DFT results

Au₃GaMg₄ (P4/mmm), Sn substitutional on Ga, substituted fraction x = 1/4; HSE06 hybrid DFT (remark: doubtful); DOS near EF (about ±0.4 eV) 0.243 states/eV per atom
AuBr₄IK₂ (C2/m); HSE06 hybrid DFT; E_form -1.04 eV per atom
AgAuHfZr(110) slab (P4mm), 9.8 Å thin film; r2SCAN+SOC; surface energy per unit area 1.63 J/m2
HfS₄Se₆Ti₄ (P3m1); HSE06+D3(BJ); E_form -1.43 eV per atom
MgBe2Te3 (Cc); mBEEF (remark: doubtful: it includes the strain energy of another functional's geometry); E_form -0.62 eV per atom
F₆SrTe(100) slab (C2/m), 8.9 Å thin film; HSE06 hybrid DFT; theoretical direct band gap 6.441 eV
Al₂Ba₂Ga₂S₃Se₅ (P1); PBEsol+D3 (remark: doubtful: it includes the strain energy of another functional's geometry); E_mix (ref. BaGaAlS₄ and BaGaAlSe₄, both P4/nbm) 5.033 meV/atom
HfSnS4 (C2/c); HSE06+D3; theoretical direct band gap 1.937 eV; harmonic average of the effective mass of holes over crystal directions 0.962 m_0
TaIr2Cu (P4/mmm); DFT-LDA; DOS near EF (about ±0.4 eV) 0.284 states/eV per atom
VCo3 (Pm-3m); HSE06 hybrid DFT; DOS near EF (about ±0.4 eV) 0.355 states/eV per atom
HgMgS₂ (R-3m), neutral Mg-on-Hg antisite, relative to the pure elements, supercell of 28 atoms; r2SCAN+rVV10 (remark: doubtful: it includes the strain energy of another functional's geometry); defect formation energy -1.08 eV
AgBrCl₃Cs₂Li (Pmm2); HSE06 hybrid DFT; theoretical energy gap 3.68 eV
MgTe₆Zn₅ (P3m1), Au substitutional on Zn (site 2 of 5), substituted fraction x = 1/15; HSE06 hybrid DFT (remark: doubtful); theoretical largest energy gap near the Fermi level 1.901 eV; net μ_spin per cell 0.000 Bohr magnetons; highest spin moment of any atom 0.000 Bohr magnetons
CdHgSSe(100) slab (Pmn2₁), 4.2 Å thin film; DFT-LDA; ionisation energy 6.00 eV
AgSnMnTe3 (P21/m), (100) surface, 15.1 Å film; DFT (PBEsol); workfunction 4.46 eV
L12 zirconium trialuminide(111) slab (Pm-3m), 4.7 Å thin film; HSE06 hybrid DFT (remark: doubtful: it includes the strain energy of another functional's geometry); surface energy per unit area 1.38 J/m2